| Compound | Space group | System | Functional | Result |
|---|---|---|---|---|
| Y4SnC2Bi | P-6m2 | (11-20) surface, 7.2 Å film | MACE-MPA-0 (machine-learned potential) | surface energy 0.92 J/m² |
| NaLiNb2Se4 | P-3m1 | neutral Na vacancy, 32-atom cell | HSE06 hybrid DFT | theoretical widest gap near the Fermi level 0.894 eV; theoretical gap between filled and empty levels 0.000 eV |